DFT results

formula & space group & system & method & result \\
\hline
KLaTe$_{2}$ & R$\bar{3}$m & +3% uniaxial strain along [1-100] & PBE & E$_{strain}$ 4.070 meV per atom; tension-positive uniaxial stress 1.122 GPa \\
Cd$_{2}$Zn$_{3}$S$_{3}$Te$_{2}$ & R3m & -0.5% biaxial strain in the (11-20) plane & Stillinger-Weber (force field) & E$_{strain}$ 0.504 meV per atom; average in-plane stress (tensile positive) -0.657 GPa \\
NiAs-type barium oxide & - & -0.8% uniaxial strain along [1-100] & PBEsol & E$_{strain}$ 0.330 meV per atom; tension-positive uniaxial stress -0.593 GPa \\
Zn$_{2}$SnGeO$_{6}$ & R3 & -1.5% uniaxial strain along [0001] & PBEsol & E$_{strain}$ 1.731 meV per atom; tension-positive uniaxial stress -3.247 GPa \\
WPt3 & I4/mmm & -0.75% biaxial strain in the (001) plane & EAM (force field) & E$_{strain}$ 0.575 meV per atom; average in-plane stress (tensile positive) -0.792 GPa \\
ZrMoCN & P$\bar{3}$m1 & +1.5% biaxial strain in the (0001) plane & PET-MAD-S 1.6 (machine-learned potential) & E$_{strain}$ 6.513 meV per atom; average in-plane stress (tensile positive) 6.060 GPa \\
InNbO$_{4}$ (indium niobate) & Cmmm & +1% biaxial strain in the (001) plane & CHGNet 0.3.0 (machine-learned potential) & E$_{strain}$ 1.920 meV per atom; average in-plane stress (tensile positive) 2.341 GPa \\
La2Sb & I4/mmm & -0.8% biaxial strain in the (001) plane & PET-OMAD-S (machine-learned potential) & E$_{strain}$ 0.945 meV per atom; average in-plane stress (tensile positive) -0.595 GPa \\
HfZrNbN3 & P-3m1 & +1% uniaxial strain along [11-20] & PET-OMAD-S (machine-learned potential) & E$_{strain}$ 0.924 meV per atom; tension-positive uniaxial stress 2.667 GPa \\
In3GaSe4 & I-42m & -0.75% uniaxial strain along [001] & PBEsol & E$_{strain}$ 0.336 meV per atom; tension-positive uniaxial stress -0.525 GPa \\
Cu$_{2}$CdSnTe$_{2}$S$_{2}$ & Fmm2 & +2% biaxial strain in the (001) plane & PBEsol & E$_{strain}$ 3.858 meV per atom; average in-plane stress (tensile positive) 1.221 GPa \\
Ga5Al3As2Sb6 & Pm & +2.4% uniaxial strain along [010], other dimensions held & PBEsol & E$_{strain}$ 4.293 meV per atom; tension-positive uniaxial stress 2.157 GPa \\
CoNi$_{2}$Sn$_{6}$ & I4/mmm & -0.8% biaxial strain in the (001) plane & CHGNet 0.3.0 (machine-learned potential) & E$_{strain}$ 0.547 meV per atom; average in-plane stress (tensile positive) -0.519 GPa \\
CuAu-ordered Ga$_{0.5}$Al$_{0.5}$N & - & -1.5% biaxial strain in the (110) plane & SevenNet-l3i5 (machine-learned potential) & E$_{strain}$ 3.850 meV per atom; average in-plane stress (tensile positive) -3.755 GPa \\
GaInAsBi & P3m1 & +1% biaxial strain in the (11-20) plane & PET-OMat-S (machine-learned potential) & E$_{strain}$ 1.527 meV per atom; average in-plane stress (tensile positive) 0.774 GPa \\
Co3Ni4Cu & P4mm & +1% uniaxial strain along [100] & EAM (force field) & E$_{strain}$ 0.664 meV per atom; tension-positive uniaxial stress 1.883 GPa \\